Calculated properties

r2SCAN+rVV10 predicts that one He atom in a-SiO₂ (at one cell's lowest site, centred 3.05 Å from the nearest atom of the undisturbed glass, closest contact He to O 3.06 Å, at rest) (remark: a learned potential made the glass) has a Bader charge of He of -0.01 e, a largest displacement of an atom of the glass of 0.01 Å and a strain energy of the glass of 0.00 eV.